We ran HSE06 on r2SCAN geometries on an In atom (bonded to 5 O; 3.86 Å from the defect) at interstitial H (charge -1; as H on metal; nearest metals In at 1.9 Å, In at 2.0 Å, In at 2.8 Å, In at 3.3 Å and In at 3.6 Å) in amorphous In2O3 (remark: such values missed their lab check, which had only other elements; a learned potential made the glass; usually not the lowest form at this charge) and found that its ¹¹⁵In nuclear quadrupole coupling constant (C_Q) is 98 MHz. When an In atom (bonded to 4 O; to 5 O without the defect; 3.70 Å from the defect) at an O vacancy (charge 0; the missing O was bonded to 1 In and 2 Ga; nearest metals In at 1.3 Å, Ga at 1.6 Å, In at 3.5 Å, Ga at 3.5 Å and Ga at 3.5 Å) in amorphous indium gallium oxide with an atomic In:Ga ratio of 1:1 is calculated with LAK on r2SCAN geometries (remark: such values missed their lab check, which had only other elements; a learned potential made the glass; includes a lasting rearrangement of the glass), the ¹¹⁵In nuclear quadrupole coupling constant (C_Q) is 257 MHz. When an In atom (neighbours O at 2.01, 2.01, 2.05 and 2.08 Å; nearest metal In at 3.06 Å; 2.52 Å from the defect) at an O vacancy (charge +2; the missing O was bonded to 4 In; nearest metals In at 2.4 Å, In at 2.5 Å, In at 2.5 Å, In at 2.7 Å and Zn at 3.5 Å) in amorphous indium zinc oxide with an atomic In:Zn ratio of 2:1 is calculated with DFT (r2SCAN) (remark: such values missed their lab check, which had only other elements; a learned potential made the glass), the ¹¹⁵In nuclear quadrupole coupling constant (C_Q) is 257 MHz and the quadrupolar asymmetry parameter ηQ is 0.20. We ran HSE06 on r2SCAN geometries on an In atom (with a share of the trapped electrons; neighbours O at 2.14, 2.24 and 2.30 Å; H at 2.10 Å; nearest metal Ga at 2.62 Å; 1.52 Å from the defect) at an O vacancy holding one H (charge -1; as H on metal; the missing O was bonded to 1 In and 2 Ga; nearest metals In at 1.5 Å, Ga at 2.1 Å, Ga at 2.1 Å, In at 3.2 Å and Ga at 3.4 Å) in amorphous In-Ga oxide (In:Ga = 2:1) (remark: such values missed their lab check, which had only other elements; a learned potential made the glass; the structure isn't a minimum in HSE06; it may ionize in a larger cell; metals trap two of the electrons, and in HSE06 such forms are almost never as stable as charge +1) and found that its ¹¹⁵In nuclear quadrupole coupling constant (C_Q) is -362 MHz and its quadrupolar asymmetry parameter ηQ is 0.37. We ran LAK on r2SCAN geometries on an In atom (neighbours O at 2.07, 2.11, 2.14 and 2.34 Å; H at 1.73 Å; nearest metal In at 3.45 Å; 1.73 Å from the defect) at interstitial H (charge -1; as H on metal; nearest metals In at 1.7 Å, In at 2.0 Å, In at 3.0 Å, In at 3.3 Å and In at 3.4 Å) in amorphous indium gallium oxide with an atomic In:Ga ratio of 3:1 (remark: such values missed their lab check, which had only other elements; a learned potential made the glass; usually not the lowest form at this charge) and found that its ¹¹⁵In nuclear quadrupole coupling constant (C_Q) is -243 MHz and its quadrupolar asymmetry parameter ηQ is 0.34. We ran DFT (r2SCAN) on an In atom (bonded to 5 O; 3.23 Å from the defect) at an O vacancy (charge +2; the missing O was bonded to 2 In, 1 Ga and 1 Zn; nearest metals Zn at 2.3 Å, In at 2.5 Å, In at 2.7 Å, Ga at 2.9 Å and In at 3.1 Å) in amorphous InGaZnO_x (In/Ga/Zn molar ratio 3/1/1) (remark: such values missed their lab check, which had only other elements; a learned potential made the glass) and found that its ¹¹⁵In nuclear quadrupole coupling constant (C_Q) is 143 MHz and its quadrupolar asymmetry parameter ηQ is 0.27. We ran HSE06 on r2SCAN geometries on an In atom (bonded to 6 O; 3.89 Å from the defect) at an O vacancy holding one H (charge +1; as H on metal; the missing O was bonded to 1 In, 1 Ga and 2 Zn; nearest metals Zn at 1.9 Å, Zn at 2.0 Å, Ga at 2.1 Å, In at 2.4 Å and In at 3.3 Å) in amorphous In-Ga-Zn oxide (In:Ga:Zn = 2:3:1) (remark: such values missed their lab check, which had only other elements; a learned potential made the glass) and found that its ¹¹⁵In nuclear quadrupole coupling constant (C_Q) is 244 MHz. We ran LAK on r2SCAN geometries on an In atom (bonded to 5 O; 3.86 Å from the defect) at interstitial H (charge -1; as H on metal; nearest metals Zn at 1.7 Å, In at 1.9 Å, Zn at 2.5 Å, Ga at 2.9 Å and In at 3.2 Å) in amorphous InGaZnO_x (In/Ga/Zn molar ratio 5/1/3) (remark: such values missed their lab check, which had only other elements; a learned potential made the glass; usually not the lowest form at this charge) and found that its ¹¹⁵In nuclear quadrupole coupling constant (C_Q) is -272 MHz. When an In atom (bonded to 6 O; 3.89 Å from the defect) at an O vacancy (charge +2; the missing O was bonded to 3 In and 1 Ga; nearest metals Ga at 2.3 Å, In at 2.6 Å, In at 2.6 Å, In at 2.6 Å and Zn at 2.7 Å) in amorphous InGaZnO_x (In/Ga/Zn molar ratio 4/1/1) is calculated with LAK on r2SCAN geometries (remark: such values missed their lab check, which had only other elements; a learned potential made the glass), the ¹¹⁵In nuclear quadrupole coupling constant (C_Q) is -264 MHz. We ran HSE06 on r2SCAN geometries on an In atom (bonded to 5 O at 2.09 to 2.18 Å) in amorphous indium zinc oxide with an atomic In:Zn ratio of 1:5 (defect-free, quenched sample 5) (remark: such values missed their lab check, which had only other elements; a learned potential made the glass) and found that its ¹¹⁵In nuclear quadrupole coupling constant (C_Q) is 214 MHz. We ran LAK on r2SCAN geometries on an In atom (bonded to 6 O; 3.82 Å from the defect) (the higher in coupling of 2 such) at an O vacancy (charge 0; the missing O was bonded to 3 In; nearest metals In at 2.3 Å, In at 2.3 Å, In at 2.4 Å, In at 2.8 Å and In at 3.2 Å) in amorphous indium zinc oxide with an atomic In:Zn ratio of 5:1 (remark: such values missed their lab check, which had only other elements; a learned potential made the glass; the sign means little, as η is near 1) and found that its ¹¹⁵In nuclear quadrupole coupling constant (C_Q) is -167 MHz. When an In atom (bonded to 5 O; 3.59 Å from the defect) at interstitial H (charge +1; as a hydroxyl; nearest metals Ga at 2.4 Å, In at 2.5 Å, In at 2.8 Å, In at 2.9 Å and In at 3.0 Å) in amorphous InGaZnO_x (In/Ga/Zn molar ratio 3/2/1) is calculated with HSE06 on r2SCAN geometries (remark: such values missed their lab check, which had only other elements; a learned potential made the glass), the ¹¹⁵In nuclear quadrupole coupling constant (C_Q) is 261 MHz.